DFT results

With r2SCAN, harmonic, we obtain for hexagonal Li5Sn in P6/mmm a frequency of the lowest-lying optic mode at the Brillouin-zone centre (r²SCAN, imaginary taken as negative) of 35 cm-1, a max. phonon frequency at q = 0 (r2SCAN, without NAC) of 373 cm-1, a min. cell-doubling phonon freq. (r2SCAN, imaginary as negative) of 50 cm-1, a r2SCAN most negative phonon frequency (0 if no imaginary modes) of 0 cm-1, a maximum phonon energy ħω_max (r²SCAN) of 401 cm-1 and a phonon DOS centroid (r2SCAN) of 239 cm-1.
With DFT-HSE06, we obtain for orthorhombic LuRhSe3 in Pnma a calculated min. direct gap of 1.20 eV.
Calculations on trigonal Sc2CI2 in P-3m1 with r2SCAN+rVV10 yield a calculated density of 5.11 g/cc, an energy relative to competing phases of 24 meV per atom and a cohesive energy of 4.91 eV/atom.
Calculations on tetragonal Mn2Zn2N in I4/mmm with DFT-PBE yield a maximum local magnetic moment of 2.06 μB, a magnetic polarization J of 0.00 T, an abs(P(E_F)) of 0.0 % and an energetic preference for ferromagnetism over the lowest-lying alternative ordering of -106 meV per magnetic atom.
Calculations on orthorhombic ScTa2B2O in Cmmm with DFT-PBE yield a volume of 11.6 A^3/atom.
Calculations on tetragonal Sm2MgSi2 in P4/mbm with DFT-r2SCAN yield a calculated density of 5.51 g/cc, an energy relative to competing phases of -72 meV per atom and a density of states at the Fermi level of 0.34 per eV per atom.
Calculations on monoclinic ordered Mg2.5Zn0.5As2 in C2 with r2SCAN+rVV10 yield a volume of 21.6 A^3/atom.
Calculations on monoclinic Cs2CrO4 in P21/m with DFT-r2SCAN (remark: the crystal is unstable) yield an energy cost of O2 loss of 5.67 eV per molecule.
Calculations on cubic Er4Mg3In in Im-3m (ISPIN = 1) with DFT-PBE yield a ΔH_f of -0.19 eV/atom.
With the Bethe-Salpeter equation (on r2SCAN's bands), we obtain for rhombohedral PbPtF6 in R-3 (gap: HSE06) a BSE binding energy of the lowest singlet exciton of 3.041 eV, an energy of the first bright exciton relative to the lowest singlet exciton of 2389 meV, a total oscillator strength of the lowest bright exciton of 0.18 per nm³, a lowest bright exciton oscillator strength for optimally polarised light of 0.3 per nm³ and a ΔE_ST of 510.8 meV.
Calculations on tetragonal KCrF3 in I4/mcm with a test of r2SCAN's magnetic order (no splitting calculated) yield a mean AM spin splitting at the HSE06 level of 0.000 eV.
With DFT-r2SCAN, we obtain for monoclinic RhPtAl2 in P21 a volume of 14.1 A^3/atom.
With DFT-r2SCAN, we obtain for monoclinic MnFe3O8 in C2/m a ΔH_f of -1.49 eV/atom.
Calculations on rhombohedral CsBaLa3Sb2TeSeS in R3m with DFT-HSE06 yield a calculated energy band gap of 0.76 eV.
With DFT-HSE06, we obtain for orthorhombic Na2ZnF4 in Pbam a calculated energy band gap of 6.94 eV.
With r2SCAN+U+rVV10, we obtain for rhombohedral TiVO3 in R3c a calculated density of 4.72 g/cc and an energy relative to competing phases of 15 meV per atom.
With r2SCAN+U, we obtain for Li2Fe2MoO5 in P-1 a magnetic moment of 0.00 μB/atom.
With DFT-r2SCAN, we obtain for orthorhombic ZrP2 in Pnma a ΔH_f of -1.08 eV/atom.
With DFT-PBEsol, we obtain for orthorhombic La5Ni2Sn in Ima2 a magnetic moment of 0.00 μB/atom.
Calculations on CsNaSe in P4/nmm with DFT-r2SCAN yield a calculated density of 3.86 g/cc, an energy relative to competing phases of -46 meV per atom and a cohesive energy of 2.75 eV/atom.
Calculations on tetragonal BaCuGe2O6 in P-4 with DFT-r2SCAN yield a calculated min. direct gap of 1.89 eV.
Calculations on Nb4NiP in P4/mcc with DFT-PBE yield a calculated energy band gap of 0.00 eV.
With DFT-r2SCAN, we obtain for CaBeC2 in Amm2 a calculated density of 2.59 g/cc, a cohesive energy of 5.27 eV/atom and a density of states at the Fermi level of 0.31 per eV per atom.
Calculations on orthorhombic RbLuHfO4 in Pmc21 with HSEsol yield a calculated energy band gap of 5.60 eV.
With r2SCAN+D4, we obtain for PSF3 in Pnma a lattice energy (E_latt) of 33.8 kJ/mol.
With r2SCAN+U, we obtain for rhombohedral Li5Ti3O8 in R-3m (remark: the magnetic order is undecided) a magnetic moment of 0.00 μB/atom.
Calculations on rhombohedral PbS2O6 in R-3 with r2SCAN+rVV10 yield a calculated density of 4.27 g/cc, an energy relative to competing phases of 79 meV per atom and a cohesive energy of 4.31 eV/atom.
Calculations on rhombohedral TlOBr in R-3m with vdW-DF3-opt2 yield an area-normalized exfoliation energy of 16.1 meV Å⁻².
Calculations on cubic Ti7Sb in Pm-3 with DFT-PBE yield a ΔH_f of -0.15 eV/atom.
With r2SCAN+U, we obtain for tetragonal CoMn3O4 in I-42m a magnetic moment of 0.25 μB/atom.
With DFT-HSE06, we obtain for orthorhombic K2Pd3S4 in Fmmm a calculated energy band gap of 2.02 eV.
With r2SCAN+U, we obtain for cubic Tl2MnPdF6 in Fm-3m a volume of 15.5 A^3/atom.